First-principles data

compound  system  theory  remark  Bader charge of the reacting O atom at the transition state [e]  Bader charge of the reacting Cl atom at the transition state [e]
amorphous HfO2 with 6.7 OH per nm²  reaction HfCl4 → HfCl3* + Cl* at a full inhibitor layer of dichlorodimethylsilane (bound by SiMe2Cl2 + H* → SiC2H6Cl* + HCl; 3.3 per nm²), 1.19 nm² cell  r2SCAN+rVV10  an unconfirmed saddle; one patch of a glass that a learned potential made  -1.37  -0.67